DFT results

| crystal | system | theory | remark | result |
|---|---|---|---|---|
| F in place of one N atom 4.8 Å below the N-terminated ε-TaN(10-11) surface | - | rev-vdW-DF2 | this method missed its lab check on pure metals | substitution energy (F taken from gaseous HF minus ½ H2, N returned to gaseous NH3 minus 3/2 H2) 3.69 eV |
| Ge replacing one Rh atom at a depth of 3.3 Å in Si-terminated RhSi(011) (MnP structure) | axes b < a < c | rev-vdW-DF2 | this method missed its lab check on pure metals; a whole plane shifted sideways, so it may depend on the slab's size; metastable, as a structure with a displaced host atom lies lower | substitution energy (Ge taken from solid Ge, Rh returned to solid Rh) 2.69 eV |
| S_Pt in PtSi(011) (Si-terminated, site depth 4.0 Å) | axes b < a < c | RPBE on rescaled rev-vdW-DF2 geometries | the same calculation in rev-vdW-DF2 missed its lab check on pure metals | substitution energy (S taken from gaseous H2S minus H2, Pt returned to solid Pt) 3.32 eV |
| Mo substituting for one Al atom at a depth of 4.1 Å in Al/Co-terminated CoAl(110) | - | BEEF-vdW on rescaled rev-vdW-DF2 geometries | the same calculation in rev-vdW-DF2 missed its lab check on pure metals | substitution energy (Mo taken from solid Mo, Al returned to solid Al) 1.79 eV |
| Ir(100) slab with a single Ru-for-Ir substitution at 3.8 Å depth | - | r²SCAN+rVV10 on rescaled rev-vdW-DF2 geometries | the same calculation in rev-vdW-DF2 missed its lab check on pure metals; the real surface reconstructs, unlike this one | substitution energy (Ru taken from solid Ru, Ir returned to solid Ir) -0.12 eV |
| substitutional N on one Si site 3.0 Å below the Si-terminated NiSi₂(111) surface | N relaxes off the site | rev-vdW-DF2 | this method missed its lab check on pure metals | substitution energy (N taken from gaseous NH3 minus 3/2 H2, Si returned to solid Si) 2.79 eV; segregation energy (from the like site 4.6 Å deep, negative if this site is favored) -0.05 eV |
| O in place of one Si atom in the top plane of the Si-terminated NbSi2(10-12) surface | O relaxes off the site | BEEF-vdW on rescaled rev-vdW-DF2 geometries | the same calculation in rev-vdW-DF2 missed its lab check on pure metals | substitution energy (O taken from gaseous H2O minus H2, Si returned to solid Si) -0.40 eV; segregation energy (from the like site 4.1 Å deep, negative if this site is favored) -3.26 eV |
| substitutional In on one Al site 5.3 Å below the Al-terminated Al₃Ta(110) surface | - | r²SCAN+rVV10 on rescaled rev-vdW-DF2 geometries | the same calculation in rev-vdW-DF2 missed its lab check on pure metals | substitution energy (In taken from gaseous InH3 minus 3/2 H2, Al returned to solid Al) -0.98 eV |
| B in place of one W atom 1.2 Å below the Si-terminated tetragonal WSi2(112) surface | B relaxes off the site | r²SCAN+rVV10 on rescaled rev-vdW-DF2 geometries | the same calculation in rev-vdW-DF2 missed its lab check on pure metals; metastable, as a structure with a displaced host atom lies lower | substitution energy (B taken from gaseous BH3 minus 3/2 H2, W returned to solid W) 2.95 eV; segregation energy (from the like site 5.1 Å deep, negative if this site is favored) -0.95 eV |
| Sn in place of one Si atom in the top plane of the Ru/Si-terminated CsCl-type RuSi(110) surface | - | r²SCAN+rVV10 on rescaled rev-vdW-DF2 geometries | the same calculation in rev-vdW-DF2 missed its lab check on pure metals | substitution energy (Sn taken from solid α-Sn, Si returned to solid Si) -0.29 eV; segregation energy (from the like site 4.2 Å deep, negative if this site is favored) -2.60 eV |
| Al_Ta substitutional defect in amorphous Ta₅₀N₃₂O₁₈ | mean over sites | r2SCAN | not checked against measurements; a learned potential made the glass | substitution energy (against bulk Al and bulk Ta) 0.18 eV |
| Al_Si in ScSi(010) (Sc-terminated, site depth 0.4 Å) | axes c < a < b | rev-vdW-DF2 | this method missed its lab check on pure metals; run without spin, though it may be magnetic | substitution energy (Al taken from solid Al, Si returned to solid Si) 0.65 eV |